HSE12s run on trigonal AlIn2NSb2 [P3m1, #156] finished: atomic volume = 26 Å³/atom